Simulation summary

Within r2SCAN meta-GGA, the Rh monovacancy on the mixed Rh–Si termination of B20-type RhSi(100) (lowest-energy termination, no surface reconstruction) (remark: this method missed its lab check on pure metals' adatoms) is found to have an activation barrier for surface hopping along the faster of two axes at right angles of 2.12 eV, an activation energy of diffusion, formation plus migration (along the faster of two perpendicular surface axes, stoichiometric crystal at 300 °C) of 3.22 eV, a migration energy along the slower of two perpendicular surface directions of 2.26 eV and an activation energy of diffusion, formation plus migration (along the slower of two perpendicular surface axes, stoichiometric crystal at 300 °C) of 3.35 eV. Interstitial nitrogen (N_i) diffusion in indium gallium zinc oxide (InGaZnO4) (P2/m) (with its cations ordered, path: the lowest for long-range travel along one line, charge +3) was studied in r2SCAN meta-GGA (remark: not checked against measurements), where its E_m equals 0.98 eV. Within DFT (PBEsol), diffusion of aluminum-site silicon via aluminum vacancies in cubic aluminium arsenide (path: the lowest for long-range travel, charge -2) (remark: not checked against measurements) is found to have an E_m of 2.04 eV, a migration volume ΔV_m = ∂E_m/∂P of -2.1 Å^3, a minimum ∂E_m/∂ε_biax over orientations, (001) plane, tensile strain positive of -34 meV/%, a strain derivative of the migration barrier for biaxial strain in the (001) plane (tensile positive), maximum over orientations of 97 meV/%, a lower limit over orientations of the slope of hopping barrier versus tensile strain, uniaxial loading along [110] of -20 meV/% and a maximum strain derivative of the migration barrier over orientations, uniaxial stress along [110] (tensile strain positive) of 52 meV/%. Within r2SCAN meta-GGA, vacancy-assisted chromium migration in scandium trialuminide (Al3Sc) (Pm-3m) (occupying the Al lattice site, associated with a missing Al atom) (remark: not checked against measurements; activation energies built on it missed their lab check) is found to have a migration barrier in all three dimensions of 1.18 eV and a highest saddle-point energy for solute jumps, relative to the most stable solute–vacancy pair of 1.18 eV. Within RPBE, interstitial titanium (Ti_i) in titanium trialuminide (Al3Ti) (I4/mmm) (D0_22 structure) (remark: the same calculation in r2SCAN missed its lab check on diffusion in compounds; its lowest form is Ti on Al's site plus Al interstitial) is found to have a migration barrier in the basal plane of 1.66 eV, a basal-plane diffusion activation energy Q, E_f + E_m, stoichiometric composition at 300 °C of 4.98 eV, an activation energy for basal migration, measured from the lowest-lying metastable configuration on the path of 1.16 eV, an E_TS for migration within the ab plane, with the unreconstructed defect as the energy zero of 0.61 eV, an activation energy for migration along [001] of 1.83 eV and an activation energy for diffusion along c (formation + migration), stoichiometric crystal at 300 °C of 5.15 eV. Within RPBE, Al_Li-V_Li pair in intermetallic Al3Li (Pm-3m) (remark: the same calculation in r2SCAN missed its lab check on diffusion in compounds) is found to have an E_m of 1.12 eV, an activation energy for diffusion (formation + migration), stoichiometric crystal at 300 °C of 1.92 eV and a migration energy referenced to the lowest-energy metastable state on the migration path of 0.74 eV. Interstitial cobalt (Co_i) diffusion in tantalum disilicide (TaSi2) (P6_222) was studied in r2SCAN meta-GGA (remark: not checked against measurements), where its migration energy along [100] equals 2.73 eV, its migration barrier in all three dimensions equals 2.86 eV and its formation energy of the highest transition state for Co migration, referenced to bulk Co equals 4.03 eV. Within DFT (PBEsol), Ag migration by the vacancy mechanism in Ag (Fm-3m) (path: a nearest-neighbour hop) is found to have an E_m of 0.72 eV. Diffusion of sulfur-site oxygen via sulfur vacancies in zinc-blende ZnS (F-43m) (path: the lowest for long-range travel, charge +2) was studied in DFT (PBEsol) (remark: not checked against measurements), where its E_m equals 1.79 eV, its migration volume ΔV_m = ∂E_m/∂P equals 11.6 Å^3, its minimum ∂E_m/∂ε_biax over orientations, (001) plane, tensile strain positive equals -83 meV/%, its strain derivative of the migration barrier for biaxial strain in the (001) plane (tensile positive), maximum over orientations equals 5 meV/%, its lower limit over orientations of the slope of hopping barrier versus tensile strain, uniaxial loading along [110] equals -60 meV/% and its maximum strain derivative of the migration barrier over orientations, uniaxial stress along [110] (tensile strain positive) equals 7 meV/%. Within HSE06 hybrid DFT, interstitial lithium (Li_i) diffusion in monoclinic zirconium(IV) oxide (path: the lowest for long-range travel within one plane, charge +1) (remark: not checked against measurements) is found to have an E_m of 1.13 eV. the Y adatom on Al/Y-terminated C15 Al2Y(111) (lowest-energy termination, no surface reconstruction) was studied in DFT (PBEsol) (remark: the same calculation in r2SCAN missed its lab check on pure metals' adatoms; this ideal face wouldn't be stable in equilibrium), where its activation energy for migration equals 0.30 eV and its activation energy for diffusion (formation + migration), stoichiometric crystal at 300 °C equals 1.94 eV. Within r2SCAN meta-GGA, diffusion of the Al self-interstitial along the coincidence interface of Al3Sc(111) with O-terminated α-quartz SiO2(0001) (3:4 surface unit cells, twist angle 30°, in-plane strain in SiO2 of 1.7% and 1.7%) (remark: this method missed its lab check; an idealized interface; a lower structure may exist) is found to have a migration barrier along [10-1] of 1.21 eV, a migration barrier along [-12-1] of 1.21 eV, a migration barrier along the easiest direction, referenced to bulk of 1.14 eV and a migration barrier in the easiest direction minus the bulk's, plus the segregation energy of -1.61 eV. Na migration by the interstitial mechanism in wurtzite ZnO (P63mc) (path: the lowest for long-range travel within one plane, charge +1) was studied in HSE06 hybrid DFT (remark: not checked against measurements), where its E_m equals 0.94 eV. diffusion of the pair of substitutional Ge and a vacancy on Si sites along the Σ5 (310)[001] symmetric tilt grain boundary in diamond-cubic Si (with charge 0) was studied in r2SCAN meta-GGA (remark: not checked against measurements; not relaxed in its magnetic state), where its migration barrier along [001] equals 2.44 eV, its migration barrier along the easiest direction, referenced to bulk equals 1.83 eV and its migration barrier in the easiest direction minus the bulk's, plus the segregation energy equals 0.17 eV. Within RPBE on r2SCAN geometries, vacancy-assisted molybdenum migration in ruthenium monoaluminide (RuAl) (Pm-3m) (occupying the Al lattice site, associated with a missing Al atom) (remark: not checked against measurements; activation energies built on it missed their lab check) is found to have a migration barrier in all three dimensions of 3.69 eV and a highest saddle-point energy for solute jumps, relative to the most stable solute–vacancy pair of 3.69 eV. Within r2SCAN meta-GGA, the Si adatom on Si-terminated CuAl2-type Ta2Si(211) (top atoms shifted to the lowest form found in the cut's own cell) (remark: this method missed its lab check on pure metals' adatoms; a lower path may exist; this form of the face wouldn't be stable in equilibrium) is found to have a migration barrier across [-111] of 1.80 eV. Interstitial hydrogen (H_i) diffusion in zinc-blende SiGe (an ordered alloy, path: the lowest for long-range travel, charge +1) was studied in HSE06 hybrid DFT (remark: not checked against measurements), where its E_m equals 0.65 eV, its migration volume ΔV_m = ∂E_m/∂P equals -5.6 Å^3, its minimum ∂E_m/∂ε_biax over orientations, (001) plane, tensile strain positive equals 32 meV/%, its strain derivative of the migration barrier for biaxial strain in the (001) plane (tensile positive), maximum over orientations equals 41 meV/%, its lower limit over orientations of the slope of hopping barrier versus tensile strain, uniaxial loading along [110] equals 3 meV/% and its maximum strain derivative of the migration barrier over orientations, uniaxial stress along [110] (tensile strain positive) equals 28 meV/%. Vacancy-assisted copper migration in columbium (Nb) (Im-3m) (occupying the Nb lattice site, associated with a missing Nb atom) was studied in r2SCAN meta-GGA (remark: not checked against measurements), where its migration barrier in all three dimensions equals 1.14 eV, its highest saddle-point energy for solute jumps, relative to the most stable solute–vacancy pair equals 1.14 eV and its solute–vacancy binding energy (positive = attractive) equals 0.33 eV. Interstitial titanium (Ti_i) diffusion in cobalt disilicide (CoSi2) (Fm-3m) was studied in r2SCAN meta-GGA (remark: not checked against measurements), where its migration barrier in all three dimensions equals 3.24 eV and its formation energy of the highest transition state for Ti migration, referenced to bulk Ti equals 2.07 eV. Ni migration by the vacancy mechanism in Mo2C (Pbcn) (on Mo's site, paired with a vacancy of Mo, axes a < c < b) was studied in RPBE on r2SCAN geometries (remark: not checked against measurements; a lower path may be missing; activation energies built on it missed their lab check), where its migration energy along [001] equals 2.79 eV, its in-plane (010) migration barrier, upper bound equals 2.79 eV, its upper-bound activation energy for migration in three dimensions equals 2.86 eV and its highest saddle-point energy for solute jumps, relative to the most stable solute–vacancy pair equals 1.56 eV. diffusion of the Ni self-interstitial in bulk CsCl-type NiAl was studied in RPBE (remark: not checked against measurements), where its migration energy barrier equals 0.18 eV. diffusion of the Ni vacancy along the coincidence interface of NiAl(110) with Ru(0001) (near-coincidence match 8:15, rotated through 30°, Ru layer strained in plane by -0.2% and -2.2%) was studied in DFT (PBEsol) (remark: the same calculation in r2SCAN missed its lab check; an idealized interface; may depend on the cell's width), where its migration barrier along [1-10] equals 1.58 eV, its migration barrier along the easiest direction, referenced to bulk equals -1.06 eV and its migration barrier in the easiest direction minus the bulk's, plus the segregation energy equals -1.40 eV. Within PBEsol on r2SCAN geometries, vacancy-assisted copper migration in molybdenum monophosphide (MoP) (P-6m2) (occupying the Mo lattice site, associated with a missing Mo atom) (remark: not checked against measurements; a structure wasn't relaxed in its final electronic state; a saddle isn't fully relaxed; activation energies built on it missed their lab check) is found to have an activation energy for migration within the (001) plane of 3.91 eV, an upper-bound activation energy for migration in three dimensions of 4.90 eV and a highest saddle-point energy for solute jumps, relative to the most stable solute–vacancy pair of 0.31 eV. F migration by the interstitial mechanism in hexagonal La2O3 (P-3m1) (path: the lowest for long-range travel within one plane, charge -1) was studied in DFT (PBEsol) (remark: not checked against measurements), where its E_m equals 1.24 eV, its migration volume ΔV_m = ∂E_m/∂P equals 22.1 Å^3, its strain derivative of the migration barrier for biaxial strain in the (001) plane (tensile positive) equals 111 meV/%, its lower limit over orientations of the slope of hopping barrier versus tensile strain, uniaxial loading along [100] equals 4 meV/% and its maximum strain derivative of the migration barrier over orientations, uniaxial stress along [100] (tensile strain positive) equals 58 meV/%.